Simulation summary

Crystal & Space group & System & Theory & Remark & Heat of formation [eV atom⁻¹] & experimental value \\
\hline
monoclinic Mg$_{2}$CdZnO$_{4}$ & #6 & - & LDA & - & -2.20 & - \\
alpha-quartz silicon dioxide & - & - & GGA-PBE & doubtful: it includes the strain energy of another functional's geometry & -2.80 & formation enthalpy = -910.7 kJ/mol (c II, 298.15 K, crystalline form stable below 848 K) \\
wurtz-stannite Cu$_{2}$MnSiS$_{4}$ & - & - & rSCAN & doubtful: it includes the strain energy of another functional's geometry & -0.73 & - \\
monoclinic Fe$_{2}$Ni$_{2}$AuCu & #6 & - & GGA-PBE & - & 0.09 & - \\
VMnO3 & R32 & - & LDA & doubtful: it includes the strain energy of another functional's geometry & -2.28 & - \\
tetragonal SrRu$_{2}$As$_{2}$ & #139 & - & r²SCAN & - & -0.78 & - \\
monoclinic ordered W$_{0.5}$Mo$_{0.5}$Se$_{2}$ & #12 & - & PBE+D3(BJ) & - & -0.62 & - \\
monoclinic Cu$_{3}$Al$_{4}$ & #12 & - & GGA-PBE & - & -0.11 & - \\
InGaSe2 & P63mc & sheet, 1 layer & optB86b-vdW & doubtful: it includes the strain energy of another functional's geometry & -0.44 & - \\
orthorhombic HfVN$_{2}$ & #59 & - & r²SCAN & - & -1.47 & - \\
triclinic SnGeTeSe & #1 & - & rSCAN & doubtful: it includes the strain energy of another functional's geometry & -0.19 & - \\
PbSi2Ge3 & Cm & - & PET-OMat-S (machine-learned potential) & - & 0.19 & - \\
orthorhombic TaTiSi$_{4}$ & #22 & - & GGA-PBEsol & - & -0.62 & - \\
monoclinic SnPb$_{2}$Mg$_{3}$Se$_{6}$ & #12 & - & GGA-PBEsol & doubtful: it includes the strain energy of another functional's geometry & -0.83 & - \\
trigonal ordered InSe$_{0.5}$S$_{0.5}$ & #164 & 2D form, 1-layer-thick film & PBE+D3 & - & -0.53 & - \\
monoclinic CuNi$_{2}$I$_{6}$ & #12 & - & WC & not the ground state; doubtful: it includes the strain energy of another functional's geometry & -0.30 & - \\
rhombohedral Mg$_{2}$HfTiO$_{6}$ & #160 & - & MACE-MPA-0 (machine-learned potential) & - & -2.89 & - \\
rhombohedral ScInGaAlSe$_{6}$ & #146 & - & PET-OMAD-S (machine-learned potential) & - & -0.81 & - \\
monoclinic MnCdV$_{2}$O$_{7}$ & #5 & - & r2SCAN+rVV10 & - & -2.32 & - \\
Y2Sc4InGaN8 & Fmm2 & - & GGA-PBE & doubtful: it includes the strain energy of another functional's geometry & -1.27 & - \\
monoclinic HfSn$_{2}$S$_{6}$ & #12 & - & PET-OMat-S+D3(BJ) (machine-learned potential) & - & -0.90 & - \\
hexagonal zinc sulphide & - & - & r²SCAN & doubtful: it includes the strain energy of another functional's geometry & -1.01 & ZnS (phase not stated): formation enthalpy = -202.9 kJ/mol (298 K) \\
W2Mo & P-3m1 & - & SevenNet-0 (machine-learned potential) & - & -0.03 & - \\
monoclinic SnPt$_{3}$S$_{3}$Se$_{3}$Te$_{2}$ & #6 & - & GGA-PBE & doubtful: it includes the strain energy of another functional's geometry & -0.32 & - \\
Ga3TeSeS & - & freestanding sheet & GGA-PBEsol & doubtful: it includes the strain energy of another functional's geometry & -0.47 & - \\
monoclinic In$_{4}$AlGaP$_{3}$As$_{3}$ & #8 & - & LDA & - & -0.27 & - \\
monoclinic Al$_{5}$InP$_{4}$As$_{2}$ & #8 & - & MACE-MPA-0 (machine-learned potential) & - & -0.50 & - \\
tetragonal YB$_{2}$C$_{2}$ & #127 & - & GGA-PBEsol & - & -0.50 & - \\
SbBr3 & C2/m & - & PET-MAD-S 1.6+D3(BJ) (machine-learned potential) & - & -0.86 & SbBr3 (phase not stated): formation enthalpy = -62 kcal/mol, or -0.672 eV/atom (298 K) \\
In$_{2}$Sb$_{2}$Te$_{3}$Se$_{3}$ & - & 2D form & GGA-PBE & - & -0.26 & - \\
GaAlS3 & C2/m & - & PW91 & doubtful: it includes the strain energy of another functional's geometry & -0.80 & - \\
Co3Au & Pm-3m & - & SevenNet-0 (machine-learned potential) & - & 0.21 & - \\